Computed values

With r2SCAN+rVV10, we obtain for Hg3Br5Cl (Cmc2_1, #36) a bulk modulus K of 12 GPa.
Calculations on LiGaH4 (I-4) with r²SCAN yield a bulk modulus K of 6 GPa.
With r²SCAN, we obtain for BaZn4SiAs2 (P4/mmm) a bulk modulus K of 61 GPa.
With GGA-PBE, we obtain for Ti4Nb3Ga (R-3m, #166) a bulk modulus K of 130 GPa.